Formula & Symmetry & Case & Functional & Remark & Result & measured \\
\hline
GeSi7 & Amm2 & - & DFT (PBE) & - & calculated widest gap near the Fermi level 0.525 eV; calculated gap between filled and empty levels 0.525 eV & - \\
CdZnO$_{2}$ & P3m1, trigonal & neutral Zn on the Cd site (ZnCd), supercell of 36 atoms & DFT (PBEsol) & - & mean outward shift of the defect site's first shell of neighbours -0.181 Å; largest shift of a host atom 0.217 Å & - \\
CsCrS2 & R-3m & (11-20) surface, 5.5 Å film & DFT (PBEsol) & - & surface energy 0.4 J/m² & - \\
CdZnSe$_{2}$ (11$\bar{2}$0) & P3m1, trigonal & film thickness 6.2 Å & HSE06@PBE & - & ionization potential 6.5 eV & - \\
ScAlSTe$_{2}$ & - & sheet & DFT (PBE) & - & density of states within about 0.4 eV of the Fermi level 0.209 states/eV per atom & - \\
Janus PtSSe & P3m1, trigonal & sheet, 2-layer & LDA (VWN) & - & calculated smallest direct gap 0.845 eV & - \\
AgSn$_{2}$ (1 1 0) & I4/mmm, tetragonal & film thickness 9.1 Å & DFT (PBEsol) & - & surface energy 0.6 J/m² & - \\
C11b NbSi$_{2}$ (0 0 1) & - & film thickness 4.1 Å & DFT-LDA & - & mean distance to the nearest neighbour 2.470 Å; distance between the film's outermost nuclei 2.411 Å; shortest distance between two atoms 2.411 Å & - \\
LiMgN & Pnma & neutral Mg vacancy, 24-atom cell & DFT (PBEsol) & - & net spin moment of the cell 1.982 μB; largest spin moment on one atom 0.262 μB & - \\
In$_{3}$Ga$_{2}$As$_{3}$Sb$_{2}$ & R3m, rhombohedral & - & DFT (PBE) & without LO-TO splitting & top optical phonon 238 cm⁻¹ & - \\
Pt & Fm-3m & (001) surface, 7.9 Å film & r2SCAN meta-GGA & - & calculated band gap 0.0 eV & bulk Pt (Fm-3m): band gap 0 eV (a metal, no gap) \\
HfZr$_{2}$CN$_{2}$ & P$\bar{3}$m1, trigonal & - & DFT (PBEsol) & - & volume 12 Å³ per atom & - \\